DFT results

Task: estimate the MACE-MPA-0 (machine-learned potential) result for N substituting for O in ZrO2 (P42/nmc) (1 in 16).
Answer: substitution energy 4.9 eV